Calculated properties

With r2SCAN, we obtain for the (110) surface of Ni2ZnGa (Fm-3m) (remark: on (110), nearest to Ni) a barrier to splitting gaseous H2 in r2SCAN of 0.14 eV.
With r2SCAN, we obtain for the (110) surface plane of Y3GaO6 (Cmc2_1) (remark: on (110), next to O and Y) a barrier to splitting gaseous H2 in r2SCAN of 0.39 eV, a barrier to splitting adsorbed H2 in r2SCAN of 0.53 eV, a transition-state energy for splitting H2 in r2SCAN of 0.39 eV and an energy of H2's fragments side by side in r2SCAN of -0.05 eV.
Calculations on the (01-18) surface plane of Ni2Cu2Zn3Sn (R-3m) with r2SCAN (remark: on (01−18), nearest to Ni) yield a barrier to splitting gaseous H2 in r2SCAN of 0.16 eV.
Calculations on the (0001) surface plane of Zr3Hg2CN (R3m) with r2SCAN (remark: on the first side of (0001), nearest to Hg) yield a barrier to splitting gaseous H2 in r2SCAN of 0.54 eV.
Calculations on the (20-1) surface plane of GaHf6N3 (P2_1/m) with r2SCAN (remark: on (20−1), with the saddle 0.39 eV below the gas) yield a barrier to splitting gaseous H2 in r2SCAN of 0 eV.
With r2SCAN, we obtain for the (130) surface of ScHf6TaGe16 (C2) (remark: on the HfTaGe6 side of (130), with the saddle 0.19 eV below the gas) a barrier to splitting gaseous H2 in r2SCAN of 0 eV.
With r2SCAN, we obtain for the (111) surface plane of NiCuZn2 (P4/mmm) (remark: on (111), nearest to Ni) a barrier to splitting gaseous H2 in r2SCAN of 0.21 eV.
With r2SCAN, we obtain for the (001) surface plane of MnScVO4 (P4_122) (remark: on (001), next to Mn and O) a barrier to splitting gaseous H2 in r2SCAN of 0.21 eV, a transition-state energy for splitting H2 in r2SCAN of 0.21 eV and an energy of H2's fragments side by side in r2SCAN of -0.11 eV.
Calculations on the (110) surface of half-Heusler MgNiSb (F-43m) with r2SCAN (remark: on (110), nearest to Ni) yield a barrier to splitting gaseous H2 in r2SCAN of 0.04 eV.
With r2SCAN, we obtain for the (01-11) surface of hexagonal La2O3 (P-3m1) (remark: on (01−11), next to La and O) a barrier to splitting gaseous H2 in r2SCAN of 0.08 eV, a barrier to splitting adsorbed H2 in r2SCAN of 0.17 eV, a transition-state energy for splitting H2 in r2SCAN of 0.08 eV and an energy of H2's fragments side by side in r2SCAN of -0.11 eV.
With r2SCAN, we obtain for the (110) surface plane of tetragonal spinel copper manganite (remark: on (110), next to Mn and O) a barrier to splitting gaseous H2 in r2SCAN of 0.8 eV and a transition-state energy for splitting H2 in r2SCAN of 0.80 eV.
Calculations on the (001) surface plane of Cu2RhSiTe4 (I-42m) with r2SCAN (remark: on (001), nearest to Rh) yield a barrier to splitting gaseous H2 in r2SCAN of 0.54 eV.
Calculations on the (100) surface plane of CaTh3CN3 (Pm-3m) with r2SCAN (remark: on the CaThN2 side of (100), next to Ca, N and Th) yield a barrier to splitting gaseous H2 in r2SCAN of 0.1 eV, a barrier to splitting adsorbed H2 in r2SCAN of 0.18 eV and a transition-state energy for splitting H2 in r2SCAN of 0.10 eV.
With r2SCAN, we obtain for the (10-11) surface plane of Chevrel-phase NdMo6S8 (remark: on (10−11), next to Mo and S) a barrier to splitting gaseous H2 in r2SCAN of 0.44 eV, a barrier to splitting adsorbed H2 in r2SCAN of 0.76 eV and a transition-state energy for splitting H2 in r2SCAN of 0.44 eV.
With r2SCAN, we obtain for the (0001) surface of Al6C3N2 (R-3m) (remark: on (0001), next to Al and C) a barrier to splitting gaseous H2 in r2SCAN of 0.83 eV, an energy of H2's fragments side by side in r2SCAN of 0.35 eV and a transition-state energy for splitting H2 in r2SCAN of 0.83 eV.
Calculations on the (0001) surface plane of Ba3NiO4 (R-3c) with r2SCAN (remark: on (0001), next to Ba and O) yield a barrier to splitting gaseous H2 in r2SCAN of 0.11 eV, a barrier to splitting adsorbed H2 in r2SCAN of 0.21 eV, a transition-state energy for splitting H2 in r2SCAN of 0.11 eV and an energy of H2's fragments side by side in r2SCAN of -0.12 eV.
With r2SCAN, we obtain for the (131) surface plane of LiNi4CrO6 (C2/m) (remark: on (131), next to Ni and O) a barrier to splitting gaseous H2 in r2SCAN of 0.53 eV, a barrier to splitting adsorbed H2 in r2SCAN of 0.69 eV, a transition-state energy for splitting H2 in r2SCAN of 0.53 eV and an energy of H2's fragments side by side in r2SCAN of 0.42 eV.
Calculations on the (0001) surface plane of Hf4Pb2C3 (R-3m) with r2SCAN (remark: on (0001), next to Pb) yield a barrier to splitting gaseous H2 in r2SCAN of 1.62 eV, a transition-state energy for splitting H2 in r2SCAN of 1.62 eV and an energy of H2's fragments side by side in r2SCAN of 1.15 eV.
With r2SCAN, we obtain for the (110) surface plane of LiNiBi (F-43m) (remark: on (110), with the saddle 0.39 eV below the gas) a barrier to splitting gaseous H2 in r2SCAN of 0 eV.
With r2SCAN, we obtain for the (110) surface plane of Co2GaGe (Fm-3m) (remark: on (110), nearest to Co) a barrier to splitting gaseous H2 in r2SCAN of 0.04 eV.
Calculations on the (311) surface plane of HfSn2 (Fddd) with r2SCAN (remark: on (311), with the saddle 0.09 eV below the gas) yield a barrier to splitting gaseous H2 in r2SCAN of 0 eV.
Calculations on the (10-10) surface plane of SrMg2N2 (P6_3/mmc) with the study of a molecule's splitting in DFT (r²SCAN, on a path from the gas that only a learned potential relaxed) (remark: on (10−10)) yield a barrier to splitting gaseous H2 in r2SCAN of 0 eV.
With r2SCAN, we obtain for the (111) surface of Cu4Pd12S7 (I-43m) (remark: on the S side of (111), with the saddle 0.31 eV below the gas) a barrier to splitting gaseous H2 in r2SCAN of 0 eV.
With r2SCAN, we obtain for the (110) surface of HgCd7Te8 (F-43m) (remark: on the CdTe side of (110), next to Hg and Te) a barrier to splitting gaseous H2 in r2SCAN of 1.42 eV and a transition-state energy for splitting H2 in r2SCAN of 1.42 eV.